{"compound": "ClF2Rb3", "space_group": "Immm", "method": "r²SCAN + spin-orbit coupling", "VB spin splitting [meV]": 0.00, "linear-in-k valence-band spin-splitting parameter [eV Å]": 0.00, "spin splitting of the conduction band [meV]": 0.00, "SOC-induced spin-splitting parameter α (conduction band) [eV Å]": 0.00}
{"compound": "Al3Au2Hf2IrTi", "space_group": "Amm2", "method": "DFT (r2SCAN)", "N(EF) with SOC [per eV per atom]": 0.49}
{"compound": "MgZn6Zr5", "space_group": "Immm", "method": "DFT (r2SCAN)", "bulk resistivity times mean free path along the axis where the product is largest [×10⁻¹⁶ Ω m²]": 34.6}
{"compound": "Cu2PdZr", "space_group": "Cmcm", "method": "DFT (r2SCAN)", "R(450 nm) [%]": 53, "R(550 nm) [%]": 56, "R(633 nm) [%]": 54, "R(650 nm) [%]": 53}